C5 Ge6 Si5 (space group No. 8), P = 2 GPa
functional: OFR2
density of states N(E) averaged over approximately E<sub>F</sub> ± 0.4 eV: 0.223 states/eV per atom

TiV4Pt3 (space group Cmmm)
functional: DFT-PBEsol
density of states N(E) averaged over approximately E<sub>F</sub> ± 0.2 eV: 1.060 states/eV per atom

CoGe<sub>2</sub> (cobalt digermanide) (space group No. 12)
functional: SevenNet-0 (machine-learned potential)
V/N: 14.8 A^3/atom

C<sub>14</sub>H<sub>14</sub>N<sub>4</sub>O<sub>4</sub> (space group No. 2)
functional: DD-r²SCANH
computed smallest direct gap: 4.921 eV

Ga6 O12 S1 Sr4 (space group No. 217), with the lattice vectors of Sr<sub>4</sub>Al<sub>6</sub>O<sub>12</sub>S
functional: DD-RSH-CAM
computed smallest direct gap: 5.718 eV

Br8 C6 O4 (space group No. 2), P = 3 GPa
functional: rVV10
electron band mass: 3.13 m_0

Rh1 Sn5 U1 (space group No. 123)
functional: HSEsol
total magnetic moment per atom: 0.36 μB/atom

As3 B2 In2 Sb1 (space group No. 42)
functional: DFT-r2SCAN
a: 7.638 angstrom
length of lattice vector b: 7.722 angstrom
c: 11.75 angstrom
density: 5.728 g/cm3
average nearest-neighbor distance ⟨d<sub>NN</sub>⟩: 2.303 angstrom
minimum distance from B to its nearest neighbors: 2.145 angstrom

Ru4Ni2Pd3 (space group Immm)
functional: DFT-r2SCAN
ΔH<sub>f</sub>: 0.18 eV/atom

Au1 Cu3 Sn6 (space group No. 166), -2% axial strain in the [0001] direction
functional: DFT-r2SCAN
a: 4.433 angstrom
c: 37.68 angstrom
density: 8.545 g/cm3
average nearest-neighbor distance ⟨d<sub>NN</sub>⟩: 2.707 angstrom
minimum distance from Au to its nearest neighbors: 2.614 angstrom
maximum first-shell Au–neighbour separation r<sub>max</sub>: 2.892 angstrom

orthorhombic germanium telluride, P = 2 GPa
functional: r²SCAN+rVV10
computed band-gap energy: 0.00 eV
experimental value: GeTe (amorphous) at ambient pressure: optical gap = 0.7 eV (amorphous)

Co2 Fe1 Sn1 (space group No. 123)
functional: DFT-PBEsol
elastic modulus C<sub>12</sub>: 67.22 GPa
elastic modulus C<sub>13</sub>: 172.9 GPa
elastic modulus C<sub>33</sub>: 234.1 GPa
elastic modulus C<sub>44</sub>: 115.3 GPa
largest atomic spin magnetic moment: 2.791 μB
E<sub>MCA</sub> (positive: easy axis, negative: easy plane): -0.073 meV/atom